Computed values

Within HSE, the (11-20) surface of K6O2Se (P-31m) (10.3 Å film) is found to have an average nearest-neighbor distance of 2.598 Å, a distance between the top and bottom atomic planes of the slab of 9.170 Å and a closest atom–atom distance of 2.426 Å.
Within HSE12s, Rh3Li2NaS6 (R-3, No. 148) is found to have a bulk elastic modulus of 78 GPa.
Within GGA-PBEsol, Rh2LaB2N (I4/mmm, No. 139) is found to have a formation energy from the elements of -1.02 eV atom⁻¹.
PdCs2TeSe (Pmc21, No. 26) was studied in HSE (remark: doubtful: the cell and its end members may not have kept one structure), where its mixing energy relative to Cs2PdTe2 and Cs2PdSe2 in the Pbam structure equals 7.265 meV atom⁻¹.
Within r2SCAN+rVV10, the Ga2Ni4Y2Sr (001) surface (C2/m, No. 12) (7.8 Å slab) (remark: doubtful) is found to have a DOS within ~0.2 eV of E_F of 0.642 states/eV per atom.
Neutral antisite calcium on the manganese sublattice (CaMn) in MnCaSrO4 (I4mm, No. 107) (28-atom supercell, elemental reference states) was studied in GGA-PBEsol, where its formation energy E_f equals 2.98 eV.
Within HSE, the Co4TiGe6 (100) surface (I-42m, No. 121) (9.1 Å slab) is found to have a total magnetic moment per atom of 0.40 μB/atom.
Within SevenNet-l3i5 (machine-learned potential), substitutional sulfur on the carbon site (SC) in PtMo2C (P-3m1, No. 164) (1 of 9 replaced) is found to have a substitution energy E_sub of 1.58 eV.